First-principles data

non-crystalline SiO$_{2}$ bearing 4.1 fluorine atoms per nm², etch step (*O)2SiF2 + HF(g) + NH3(g) → (*O)SiF3 + *OH + NH3(g) (HF breaking the Si-O back bond, with NH3 as the proton's relay; once the site has reacted with 1 HF), at the Si atom initially bonded to two F (1.56, 1.57 Å) and two O (1.60, 1.60 Å), 1.60 Å bond cleaved, 1.45 nm² surface cell; r2SCAN+rVV10 (remark: one patch of a glass that a learned potential made; one site of one small amorphous model; the surface is metastable, as it has a lower form); Si–F distance of the newly created bond at the product geometry: 1.56 angstrom; O–H distance of the newly created bond at the product geometry: 0.97 angstrom
Si(100)(2×1)-Br, one Br atop each dimer atom, etch step (*Si)2SiBr2 + F(g) → (*Si)SiBr2F + *Si• (F• breaking the Si-Si back bond; once the site has reacted with 1 Br2), in-plane supercell area: 1.18 nm2; r2SCAN+rVV10 (remark: includes the strain of a crowded layer; one ligand starts as a bridge to another atom; other bonds change too); equilibrium length of the newly formed Si-F bond in the optimized product structure: 1.62 angstrom